Calculated properties

compound; space group; functional; remark; spin polarisation of the electronic states near the Fermi level [%]; largest local spin magnetic moment μ_spin [μ_B]
Ag3Rh; P-6m2; DFT (LDA); doubtful; -22.17; 0.329